Compound, Symmetry, System, Method, Result
Ga8P5As3, P1, "Sb atom occupying an As lattice site (SbAs) (site 3 of 3), site fraction 1/6", DFT-r2SCAN, substitution energy E_sub 0.82 eV
HfGaAl, P4/nmm, -, PET-MAD-S 1.6 (machine-learned potential), isotropic shear modulus μ (Hill approximation) 58.90 GPa; Hill-averaged Young's modulus 150.9 GPa; elastic constant C11 192.9 GPa; elastic constant C12 100.7 GPa; elastic constant C13 53.91 GPa; elastic constant C33 233.2 GPa